Formula, System, Method, Lowest Wiberg bond order from Ce to F, Highest Wiberg bond order from Ce to F, Lowest Wiberg bond order from Ce to water, Highest Wiberg bond order from Ce to water
aqueous [CeF2(H2O)7]²⁺, "tricapped trigonal prismatic, singlet", ωB97M-V/SMD//B3LYP-D4 with no outer waters, 1, 1.01, 0.30, 0.37